Computed values

We ran HSE06 on C on Si's site next to P on Si's site in β-Si3N4 (P63/m) (charge 0, spin 1/2, about C1 symmetry, nucleus: Si with 4 N at 1.75 to 1.78 Å, 2.99 Å from the atom with the most spin) (remark: the isotropic part lacks core polarization) and found that its ²⁹Si A-tensor principal component of least magnitude is -61.6 MHz, its intermediate-magnitude principal value of the ²⁹Si hyperfine tensor is -62.0 MHz and its ²⁹Si A-tensor eigenvalue of greatest magnitude is -73.5 MHz.

When the (F_i + F_i) complex in alpha-quartz silicon(IV) oxide (No. 154) (charge -1, spin 1/2, about C1 symmetry, nucleus: Si with 2 F at 1.66 to 1.70 Å and 4 O at 1.68 to 1.85 Å, 1.85 Å from the atom with the most spin) is calculated with HSE06 (remark: this charge is never the stable one; HSE06, which gave the structure, may spread the hole too far; the isotropic part lacks core polarization), the ²⁹Si A-tensor principal component of least magnitude is 17.9 MHz, the intermediate-magnitude principal value of the ²⁹Si hyperfine tensor is 18.0 MHz and the ²⁹Si A-tensor eigenvalue of greatest magnitude is 18.7 MHz.

We ran HSE06 on interstitial Ti in diamond cubic Si (Fd-3m) (charge +1, spin 3/2, about Td symmetry, nucleus: Si with 4 Si at 2.35 to 2.42 Å and 1 Ti at 2.77 Å, 2.77 Å from the atom with the most spin, mean of 6 alike) (remark: the isotropic part lacks core polarization) and found that its ²⁹Si A-tensor principal component of least magnitude is 3.97 MHz, its intermediate-magnitude principal value of the ²⁹Si hyperfine tensor is 4.02 MHz and its ²⁹Si A-tensor eigenvalue of greatest magnitude is -6.12 MHz.

We ran HSE06 on Ti on Si's site next to a vacancy of Si in 4H-SiC (P63mc) (4H polytype, charge -2, spin 1, on the hexagonal site of Si and the quasi-cubic site of Si, about Cs symmetry, nucleus: Si with 4 C at 1.83 to 1.91 Å, 1.83 Å from the atom with the most spin, mean of 2 alike, the 3rd highest in isotropic coupling's size of 3 such) (remark: the isotropic part lacks core polarization) and found that its ²⁹Si A-tensor principal component of least magnitude is 10.3 MHz, its intermediate-magnitude principal value of the ²⁹Si hyperfine tensor is 11.3 MHz and its ²⁹Si A-tensor eigenvalue of greatest magnitude is 12.1 MHz.